DFT results

orthorhombic titanium disilicide (TiSi2) in #70, magnesium atoms randomly occupying titanium lattice sites, c = 6.2/100 per lattice site, or 19% relative to Ti sites only
functional: PBEsol
shortest Mg–Mg distance: 3.10 angstrom
minimum Mg–Ti nearest-neighbor distance: 3.07 angstrom
minimum Mg–Si nearest-neighbor distance: 2.57 angstrom
shortest Ti–Ti distance: 3.12 angstrom
minimum Ti–Si nearest-neighbor distance: 2.48 angstrom
shortest Si–Si distance: 2.44 angstrom